First-principles data

compound & space group & case & method & remark & result & measured \\
\hline
Zn$_{6}$Cd$_{2}$SeTe$_{7}$ & #25 & - & DFT-r2SCAN & - & E$_{onset}$ (α = 10 μm⁻¹) 2.616 eV; spectral reflectance at 589 nm 26.48 %; real part of the complex refractive index at 589 nm 3.114; real part of the complex refractive index at 193 nm 1.825 & - \\
Ta$_{2}$MoPd & #123 & - & DFT (LDA) & - & DOS within ~0.2 eV of E$_{F}$ 0.834 states/eV per atom; mean magnitude of the group velocity on the Fermi surface 4.213 10⁵ m/s & - \\
CdGaAsS (11$\bar{2}$0) surface & #160 & film 12.1 angstroms in thickness & DFT-PBEsol & - & surface energy 0.5 J/m^2 & - \\
cesium dibromoiodate(I) (CsIBr$_{2}$) & #166 & (11$\bar{2}$0) surface plane, film 16.1 angstroms in thickness & DFT-r2SCAN & - & surface energy 0.1 J/m^2 & - \\
Ta$_{3}$CuPd & #42 & - & DFT (LDA) & - & DOS within ~0.4 eV of E$_{F}$ 0.708 states/eV per atom & - \\
Mg$_{3}$La$_{3}$AuIn$_{2}$ & #157 & neutral missing indium atom (v$_{\mathrm{In}}$), 27-site supercell, all Δμ = 0 relative to the elemental phases & r2SCAN+SOC & - & formation enthalpy 2.0 eV & - \\
SrCaAuAg & - & (110) film, about 8 Å thick, with Cu for the outermost Ag & DFT-PBEsol & - & DOS within ~0.2 eV of E$_{F}$ 0.655 states/eV per atom & - \\
NiAlS$_{2}$ & #122 & substitutional platinum on the nickel site (Pt$_{\mathrm{Ni}}$), 10% Pt doping & DFT-PBEsol & - & DOS within ~0.4 eV of E$_{F}$ 0.621 states/eV per atom; spin polarization around the Fermi energy -40.38 %; net spin magnetic moment per cell 9.412 μ_B; highest spin magnetic moment among all atomic sites 0.755 μ_B & - \\
PtIn$_{5}$ & #11 & - & BEEF-vdW & - & DOS within ~0.4 eV of E$_{F}$ 0.409 states/eV per atom & - \\
TiSnSe$_{4}$ & #12 & ultrathin sheet, 2-layer stack & r2SCAN+D3(BJ) & - & DOS within ~0.2 eV of E$_{F}$ 0.211 states/eV per atom & - \\
LuIr$_{3}$B$_{2}$ & #191 & neutral missing boron atom (v$_{\mathrm{B}}$), 36-site supercell, all Δμ = 0 relative to the elemental phases & MS-PBEl & doubtful: it includes the strain energy of another functional's geometry & formation enthalpy 0.8 eV & - \\
MgBe$_{2}$N$_{2}$ & #164 & neutral missing magnesium atom (v$_{\mathrm{Mg}}$), cell size N$_{atoms}$ = 45 & mBJ & doubtful: the moment doesn't fit the electron count, so bands are partly filled on this k-mesh & net spin magnetic moment per cell 0.601 μ_B; highest spin magnetic moment among all atomic sites 0.035 μ_B & - \\
Ni$_{10}$AlIn$_{5}$ & #71 & - & MACE-MPA-0 (machine-learned potential) & - & formation energy -0.1 eV atom⁻¹ & - \\
Mg$_{2}$Sc$_{6}$C & #225 & neutral missing scandium atom (v$_{\mathrm{Sc}}$), cell size N$_{atoms}$ = 36 & TM & - & DOS within ~0.4 eV of E$_{F}$ 1.099 states/eV per atom & - \\
Y2CoNi3Ga4 & P-4m2 & - & DFT-PBEsol & - & DOS within ~0.4 eV of E$_{F}$ 0.684 states/eV per atom & - \\
rock-salt AgCl & Fm-3m & - & DFT (LDA) & doubtful: it includes the strain energy of another functional's geometry & formation energy -0.5 eV atom⁻¹ & formation enthalpy -127 kJ/mol (cubic, 298 K) \\